Calculated properties

PBEsol gives the (100) Cu$_2$InGaSe$_2$Te$_2$ surface [C2] (slab thickness = 14.7 Å) a surface energy of 0.6 J/m². HSE06 gives a platinum substitutional on palladium (site 2 of 2) in Pd$_2$Al [Pnma] (site fraction 1/16) (remark: doubtful: it includes the strain energy of another functional's geometry) a substitution energy of -0.2 eV. HSE06 gives Sr$_2$Pt$_3$ZnGe$_4$ [P$\bar{4}$m2] a formation energy of -0.8 eV per atom. PBEsol gives a neutral hafnium self-interstitial in Ca$_2$HfPt$_4$Ga$_3$ [P$\bar{4}$m2] (30-atom host supercell, chemical potentials taken from the elemental phases) a formation energy of 2.4 eV. HSE12s predicts that Fe substituting for Pt in PtCu3 [Pm-3m] (1 in 8) has a density of states within about 0.4 eV of the Fermi level of 0.216 states/eV per atom, a spin polarisation near the Fermi level of -15.66 %, a net spin moment of the cell of 3.703 μB and a largest spin moment on one atom of 3.556 μB. PBEsol predicts that SnPd₂Dy(110) [Fm3̄m] (film 7.1 angstroms in thickness) has a density of states within about 0.2 eV of the Fermi level of 2.091 states/eV per atom and a largest spin moment on one atom of 4.747 μB. HSE06 predicts that a neutral zirconium-on-tin antisite in Zr$_5$GaSn$_2$ [C2/c] (32-atom host supercell, chemical potentials taken from the elemental phases) (remark: doubtful: it includes the strain energy of another functional's geometry) has a formation energy of 2.5 eV. r²SCAN+SOC gives the (11-20) surface of RhPt3 [R-3m] (4.1 Å film) a density of states within about 0.2 eV of the Fermi level of 1.816 states/eV per atom. MGGAC gives a film with its surfaces parallel to the (10$\bar{1}$0) planes of Mg$_3$La$_3$PdIn$_2$ (film thickness ~13 Å, plane indexed on the ordered lattice, Sn replacing the outermost In atoms) a density of states within about 0.2 eV of the Fermi level of 0.829 states/eV per atom. MVS gives RbK₂Nb₃O₉ [#156] an electron effective mass of 1.08 electron masses. HSE06 gives a lutetium substitutional on zirconium in ZrWTi$_3$C$_5$ [R3m] (site fraction 1/4) a density of states within about 0.4 eV of the Fermi level of 0.163 states/eV per atom. r2SCAN gives ScRbGeCl₆(112̄0) [P312] (film 6.7 angstroms in thickness) a surface energy of 0.1 J/m². LDA gives the (11$\bar{2}$0) MgZn$_2$SSe$_2$ surface [P3m1] (slab thickness = 8.0 Å) a calculated band gap of 2.1 eV. MACE-MPA-0 (machine-learned potential) gives a gallium substitutional on zinc in BaSr$_4$Zn [P4/mmm] (site fraction 1/4) a substitution energy of -0.4 eV. LDA predicts that Ti$_2$Pt$_9$Ge [P4/mmm] (remark: doubtful: the average over energy may be far from the value at the Fermi level itself, and can even change the other way) has a density of states within about 0.4 eV of the Fermi level of 0.626 states/eV per atom. r2SCAN predicts that S substituting for O (site 2 of 2) in NaBaTa2O6 [C2/m] (1 in 18) has a density of states within about 0.4 eV of the Fermi level of 0.178 states/eV per atom. LDA gives Rb$_2$CaZn$_2$SeS$_3$ [Cm] a volume of 24 Å³ per atom. PBEsol+D3(BJ) gives Se substituting for Sb (site 1 of 2) in In4P3Sb [P1] (1 in 4) (remark: doubtful: it includes the strain energy of another functional's geometry) a substitution energy of -0.5 eV. PBEsol gives Li substituting for Mg (next to 1 Au, 8 Mg and 3 Pt) in Mg7Pt2Au2 [Imm2] (4.76% Li) a density of states within about 0.4 eV of the Fermi level of 0.328 states/eV per atom. HSE12 gives the (100) Sn$_3$Sb$_2$As surface [I4/mmm] (slab thickness = 8.5 Å) a work function of 5.0 eV. AM05 gives the (110) ScPd$_5$Zn$_4$ surface [P4/mmm] (slab thickness = 6.7 Å) a calculated band gap of 0.0 eV. r²SCAN+D3(BJ) gives Sr$_3$Bi$_2$S$_4$Te$_2$ [R$\bar{3}$m] a lattice constant a of 4.258 Å and a lattice constant c of 61.82 Å. r2SCAN gives a rhenium substitutional on manganese (8-fold site) in Mn$_3$Al$_4$ [I4/mmm] (site fraction 1/15) (remark: doubtful: the cells may be in different spin or electronic states, so their differences needn't come from the stated change) a substitution energy of 0.5 eV. r²SCAN+D3(BJ)-ATM gives a titanium substitutional on zirconium in zirconium monosulfide [P4/nmm] (site fraction 1/16) a substitution energy of 0.5 eV. HSE06 gives Pb substituting for Si (5-fold site) in CaCu4Si3 [P4/mmm] (1 in 12) a density of states within about 0.4 eV of the Fermi level of 0.272 states/eV per atom. PBEsol+DMFT gives TiMn$_2$ [Fd$\bar{3}$m] a largest lasting moment of a d shell in the paramagnet of 0.734 μB and a largest instantaneous moment of a d shell of 2.166 μB. vdW-DF2 gives an antimony substitutional on tellurium (site 4 of 4) in Pb$_4$SnSTe$_4$ [Cm] (site fraction 1/12) a calculated widest gap near the Fermi level of 0.929 eV and a calculated gap between filled and empty levels of 0.000 eV. LDA gives NbIr$_3$ [Pm$\bar{3}$m] a density of states within about 0.4 eV of the Fermi level of 0.420 states/eV per atom. r2SCAN predicts that an yttrium substitutional on strontium (6-fold site) in Sr$_3$Ga$_2$As$_4$ [C2/c] (site fraction 1/12) has a substitution energy of 0.5 eV. LDA gives a neutral vacancy on the zirconium sublattice in rock-salt zirconium mononitride [Fm$\bar{3}$m] (32-atom host supercell) a density of states within about 0.4 eV of the Fermi level of 0.324 states/eV per atom. r2SCAN predicts that Ta$_3$GaN [Cmcm] has a density of states within about 0.4 eV of the Fermi level of 0.384 states/eV per atom, a shear modulus (Hill average) of 107.3 GPa, a Young's modulus (Hill average) of 281.2 GPa, a Poisson's ratio (Hill average) of 0.310, a longitudinal speed of sound in a polycrystal of 5.168 km/s and a transverse speed of sound in a polycrystal of 2.712 km/s. HSE06 gives the (11-20) surface of Mg2HgZnTe4 [P3m1] (4.5 Å film) an ionization energy of 6.2 eV.